Simulation summary

With rev-vdW-DF2, we obtain for the band of the O-H stretch of hydrogen-bonded OH bonded to two Al (one mode per cell) at the reacting site after the step O-H* + MoOCl4 → O-MoOCl3* + HCl on hydroxylated (0001) surface of α-Al2O3 at a bridging OH coverage of 15.3 nm⁻² (computational cell 1.4 nm² in area) (remark: such values missed their lab check in r2SCAN+rVV10; the product may have lower forms) a harmonic wavenumber of 3574 cm-1. Calculations on the band of the C-H stretch of CH3 bonded to N (one mode per cell) at the reacting site after the step Hf(NEtMe)4 → Hf(NEtMe)3* + NEtMe* on clean p(2×2)-reconstructed Si(100) surface with asymmetric dimers (computational cell 1.2 nm² in area) with GGA-PBEsol (remark: the product may have lower forms) yield a harmonic wavenumber of 2925 cm-1. With RPBE at r²SCAN's lattice, we obtain for the B_C–F_C complex in 4H-SiC (P6_3mc, hexagonal) (4H polytype, charge +2, Cs symmetry, local vibrational mode: the 2nd highest of 2, in a phonon gap) (remark: its lab check passed, but had no case like this) a harmonic wavenumber of 714 cm-1. Calculations on the band of the O-C stretch of C bonded to Mo and O (the lower in wavenumber of 2 such; one mode per cell) at the reacting site after the step Mo(CO)6 → Mo(CO)5* + CO on hydroxylated m-HfO2(-111) (2.3 terminal OH and 2.3 μ-OH per nm²) (computational cell 1.3 nm² in area) with r²SCAN+rVV10 (remark: such values missed their lab check in r2SCAN+rVV10; the product may have lower forms) yield a harmonic wavenumber of 1880 cm-1 and a harmonic wavenumber with D in place of H of 1879 cm-1. With rev-vdW-DF2, we obtain for the band of the symmetric Si-Cl stretch of Cl bonded to Si (one mode per cell) at the reacting site after the step O-H* + Si2Cl6 → O-Si(SiCl3)Cl2* + HCl (SiCl3 = trichlorosilyl) on amorphous SiO2 slab bearing 4.1 OH per square nanometer of surface (computational cell 1.5 nm² in area) (remark: such values missed their lab check in r2SCAN+rVV10; one small patch, and a learned potential made the glass; the product may have lower forms; less sure, as it couples to atoms that were held) a harmonic wavenumber of 458 cm-1. Calculations on the band of the bend of OH bonded to three Ru (2 modes per cell) at the reacting site after the step H2O → OH* + H* (H2O dissociates at a bond to H) on Ru(0001) (clean) (computational cell 1.0 nm² in area) with GGA-PBEsol (remark: such values missed their lab check in r2SCAN+rVV10; the product may have lower forms) yield a harmonic wavenumber (intensity-weighted mean) of 473 cm-1. Calculations on gaseous ReOF⁻ (doublet, anion of: fluorooxorhenium) with ωB97X-D3(BJ) yield a harmonic wavenumber (mode 1 of 4 in ascending order) of 86 cm-1, a harmonic wavenumber (mode 2 of 4 in ascending order) of 89 cm-1, a harmonic wavenumber (mode 3 of 4 in ascending order) of 586 cm-1 and a harmonic wavenumber (mode 4 of 4 in ascending order) of 1037 cm-1. Calculations on the band of the O-H stretch of OH bonded to Ge (4 modes per cell) at the reacting site before the step O-H* + HfCl4 → O-HfCl3* + HCl on Ge(100)-(2×1), with one OH and one H on each dimer, and every OH on the same side of the row (1.3 nm² cell) with GGA-PBEsol yield a harmonic wavenumber (intensity-weighted mean) of 3653 cm-1.